Computed values

Compound; Symmetry; Case; Method; Remark; Surface energy per unit area [J/m^2]
triclinic CeHf7O16; P1, no. 1; (100) facet; r2SCAN+rVV10; -; 1.54
hexagonal PbTa3S6; P6_3/mcm, no. 193; (0001) facet; r²SCAN; -; 0.26
orthorhombic Ru2Si; Pnma, no. 62; (010) facet; DFT-LDA; -; 2.70
PbSe3; P21/m; (10-2) surface; r2SCAN+rVV10; -; 0.26
tetragonal ordered Hf0.875Zr0.125O2; I-4m2, no. 119; (001) facet; r2SCAN+rVV10; -; 1.70
alpha-Sr2V2O7; P-1; (100) surface; r²SCAN; -; 0.50
cubic PdAsS; P2_13, no. 198; (100) facet; r²SCAN; -; 0.50
Mn3CoSi; P213; (221) surface; r²SCAN; -; 1.92
orthorhombic Ta2Pd3Se8; Pbam, no. 55; (010) facet; r2SCAN+rVV10; -; 0.39
HP-Bi2O3; P31c, no. 159; (11-21) facet; r2SCAN+rVV10; -; 0.69
monoclinic BaLaF5; C2/c, no. 15; (100) facet; r²SCAN; -; 0.51
tetragonal Th3Si2; P4/mbm, no. 127; (100) facet; r²SCAN; -; 1.52
tetragonal Tm2In3; P4/m, no. 83; (310) facet; r²SCAN; -; 0.96
LN-type ZnSnO3; -; (10-14) facet; r²SCAN; may be polar; 1.60
tetragonal K3In4Bi4; I4/mmm, no. 139; (001) facet; r2SCAN+rVV10; -; 0.20
monoclinic Ga2Te3; Cc, no. 9; (010) facet; r2SCAN+rVV10; -; 0.43
monoclinic Pb4TiO6; Cc, no. 9; (111) facet; r²SCAN; -; 0.24
orthorhombic ZnAl2GeN4; Pmn2_1, no. 31; (110) facet; r²SCAN; -; 2.03
hexagonal Zr5ZnSn3; P6_3/mcm, no. 193; (11-22) facet; r²SCAN; -; 1.61
BaAl2Sb2O7; R32; (10-14) surface; r²SCAN; perhaps lowered by a distortion; 0.90
tetragonal BaCdBi2; I4/mmm, no. 139; (118) facet; r2SCAN+rVV10; -; 0.61
monoclinic Sc3PdGa3; C2/m, no. 12; (113) facet; r²SCAN; -; 1.38
orthorhombic CaNiIn4; Cmcm, no. 63; (150) facet, ISPIN = 1; GGA-PBEsol; -; 0.86
hexagonal Sc4SiN3; P6_3/mmc, no. 194; (10-10) facet; r²SCAN; -; 1.48